The reaction O-H* + Ru(EtCp)2 → O-Ru(EtCp)* + EtCpH (Ru(EtCp)2 = bis(ethylcyclopentadienyl)ruthenium) at a full inhibitor layer of trimethoxy(phenyl)silane (bound by SiPh(OMe)3 + H* → SiC8H11O2* + CH4O; 2.1 per nm²) on a-SiO2 with an OH site density of 4.1 sites/nm² (1.45 nm² cell) was studied in rev-vdW-DF2//r2SCAN+rVV10 (remark: not checked against measurements; one patch of a glass that a learned potential made; the slab has a lower form), where its energy of the transition state with respect to the separated reactants equals 2.30 eV, its activation barrier from the adsorbed state equals 2.92 eV, its reaction energy to the adsorbed products, relative to the separated reactants equals 1.46 eV and its E(separated products) − E(separated reactants) equals 1.94 eV.